DFT results

According to LDA, half-Heusler TiPtGe (F-43m) has a volume per atom of 17 Å³ per atom. According to MACE-MPA-0 (machine-learned potential), LaBiRuAlO6 (R3) has a volume per atom of 12 Å³ per atom.